ordered Hf₀.₂₅Ti₀.₇₅Si₀.₅Ge₀.₅ (space group Pm, #6), -1% uniaxial strain parallel to [100] by DFT-LDA → D(E) averaged from about 0.2 eV below to about 0.2 eV above E_F 0.288 states/eV per atom
Li4SnSiP4 (space group Amm2), at 3 GPa by GGA-PBE → D(E) averaged from about 0.2 eV below to about 0.2 eV above E_F 0.214 states/eV per atom
AuPdSnBi (space group P3m1), on the lattice of AuCuSnBi by GGA-PBE → D(E) averaged from about 0.2 eV below to about 0.2 eV above E_F 0.489 states/eV per atom
PtAl2 (space group I4/mmm), -2% biaxial strain in the (001) plane by GGA-PBEsol → D(E) averaged from about 0.2 eV below to about 0.2 eV above E_F 0.229 states/eV per atom, mean Fermi velocity ⟨v_F⟩ 9.646 10⁵ m/s